DFT results

r2SCAN meta-GGA run on CaMg8Zn15S24 (P1), (-111) surface finished: specific surface energy = 0.51 J m⁻²
DFT (PBEsol) run on Ti5Al2C3 (titanium aluminum carbide) (R-3m), (01-15) surface finished: specific surface energy = 2.34 J m⁻²
r²SCAN+rVV10 run on imiterite Ag2HgS2 (0 1 1) surface finished: specific surface energy = 0.48 J m⁻²
r2SCAN meta-GGA run on Sc2MgO (scandium magnesium oxide) (P63/mmc), (20-23) surface finished: specific surface energy = 1.20 J m⁻²
r2SCAN meta-GGA run on ZrPd6Bi (P4/mmm), (001) surface finished: specific surface energy = 1.04 J m⁻²
r2SCAN meta-GGA run on HoRh2Ge2 (I4/mmm), (103) surface finished: specific surface energy = 1.32 J m⁻²
r2SCAN meta-GGA run on Hf2InN (hafnium indium nitride) (P63/mmc), (0001) surface finished: specific surface energy = 1.86 J m⁻²
r2SCAN meta-GGA run on BaLaCuS3 (barium lanthanum copper sulfide) (Cmcm), (0 1 1) surface finished: specific surface energy = 0.57 J m⁻²
r2SCAN meta-GGA run on Cu2GeTeS2 (0 0 1) surface (Cc) finished: specific surface energy = 0.27 J m⁻²
r2SCAN meta-GGA run on AgRhS2 (silver rhodium sulfide) (R3m), (10-14) surface (remark: may be polar) finished: specific surface energy = 0.55 J m⁻²
r²SCAN+rVV10 run on BaGa2SiSe6 (0 1 0) surface (P1) finished: specific surface energy = 0.47 J m⁻²
r2SCAN meta-GGA run on lithium tantalate (LiTaO3) (Pnma), (0 2 1) surface finished: specific surface energy = 0.81 J m⁻²
r2SCAN meta-GGA run on AlSbO3 (R3m), (11-20) surface finished: specific surface energy = 1.07 J m⁻²
r2SCAN meta-GGA run on intermetallic NaAg5 (11-20) surface (P6/mmm) finished: specific surface energy = 0.79 J m⁻²
r2SCAN meta-GGA run on LuGa(BO3)2 (2-1-16) surface (R-3) finished: specific surface energy = 1.09 J m⁻²
r2SCAN meta-GGA run on Zn2InPN4 (Pmn21), (010) surface finished: specific surface energy = 1.21 J m⁻²
r²SCAN+rVV10 run on Mg3Nb6O11 (magnesium niobium oxide) (P-3m1), (01-11) surface (remark: may be polar) finished: specific surface energy = 1.89 J m⁻²
DFT (PBEsol) run on VIr3 (Pm-3m), (111) surface finished: specific surface energy = 2.89 J m⁻²
r2SCAN meta-GGA run on RuIn2 (P4/mmm), (111) surface finished: specific surface energy = 1.19 J m⁻²
r2SCAN meta-GGA run on BaAl2Ge2 (barium aluminum germanide) (P-3m1), (11-20) surface finished: specific surface energy = 0.65 J m⁻²
r²SCAN+rVV10 run on C6O3N6 (10-12) surface (P63/m) finished: specific surface energy = 0.11 J m⁻²
r2SCAN meta-GGA run on Hf2Ge (hafnium germanide) (P-62m), (10-10) surface finished: specific surface energy = 2.14 J m⁻²
r2SCAN meta-GGA run on SrZn2As2 (strontium zinc arsenide) (P-3m1), (20-21) surface finished: specific surface energy = 0.59 J m⁻²
r²SCAN+rVV10 run on Hf3ZnN (hafnium zinc nitride) (Cmcm), (0 1 0) surface finished: specific surface energy = 2.42 J m⁻²